Computed values

Within RPBE at r2SCAN's lattice, interstitial H neighboring N at the O position (H_i–N_O) in cuprite red copper oxide (charge 0, Cs symmetry, local vibrational mode: the highest of 5, mainly a stretch of N-H) (remark: the structure may be metastable in r2SCAN) is found to have a harmonic frequency of 3048 1/cm.
Within r2SCAN molecular dynamics, one impact of a neutral 25 eV Cl atom on monolayer MoS2 (perpendicular impact on a slab at 0 K, lateral offsets of 1.44 and 1.89 Å from two uppermost S atoms, depth positive below the highest host atom and negative above) (remark: the total energy wasn't well conserved; one trajectory, not a mean) is found to have an instantaneous slab kinetic energy (t = 0.8 fs) of 0.00 eV, an instantaneous slab kinetic energy (t = 6.1 fs) of 0.00 eV, an instantaneous slab kinetic energy (t = 11.5 fs) of 0.00 eV, an instantaneous slab kinetic energy (t = 16.9 fs) of 0.02 eV, an instantaneous slab kinetic energy (t = 22.6 fs) of 0.25 eV and an instantaneous slab kinetic energy (t = 25.5 fs) of 1.05 eV.
one Ne atom on free-standing monolayer 1H-MoS2 with a vacancy of one Mo and three of its S neighbours (cut from the upper face) (at the transition state for permeation) was studied in r2SCAN+rVV10 (remark: the defect has reconstructed, with an atom moved to another site), where its vertical height above the monolayer's mid-plane equals -0.32 Å, its lateral distance from the defect center equals 0.40 Å, its AIM atomic charge q(Ne) equals -0.09 e, its d_min(guest Ne–sheet Mo) equals 2.96 Å, its d_min(guest Ne–sheet S) equals 2.58 Å and its hole widening, mean in-plane move of the nearest Mo atoms away from the penetrating species equals 0.11 Å.
Within BEEF-vdW on rev-vdW-DF2 geometries, an ordered monolayer of the phosphonic acid C11H23O3P (R-PO(OH)2 → RPO3H* + H*, R = undec-10-enyl, H* on a surface anion) on clean GaN(10-10) surface (4.06 molecules per square nanometre, with 2 in the computational cell) (remark: this kind of calculation missed its lab check; such changes were mostly too negative; protons moved, so the layer isn't quite the equation's product) is found to have a work function shift ΔΦ on coating (vacuum-level step, excluding band bending) of 0.92 eV.